## PdNi₄ (space group I4/m, #87)
EAM (force field) results
V/N: 11.8 Å³ per atom

## Ba₂AuIn₃ (space group Cm, #8), external pressure of 8 GPa
DFT (PBEsol) results
V/N: 25.4 Å³ per atom

## PdNiGeSi (space group Pmn2₁, #31)
PET-OMat-S (machine-learned potential) results
V/N: 14.4 Å³ per atom

## WRu₂Ni (space group P4/mmm, #123), +2% uniaxial deformation along [001]
hybrid DFT (HSE06) results
V/N: 13.2 Å³ per atom

## GaBP₂ (space group P4̄m2, #115), +0.5% uniaxial deformation along [001]
WC results
V/N: 15.8 Å³ per atom

## WMo₅ (space group C2/m, #12)
SOGGA11 results
V/N: 15.6 Å³ per atom

## InTi₅ (space group P6̄m2, #187), external pressure of 10 GPa
optB88-vdW results
V/N: 16.7 Å³ per atom

## ScTlGeF6 (space group P312)
DFT (r2SCAN) results
V/N: 18.6 Å³ per atom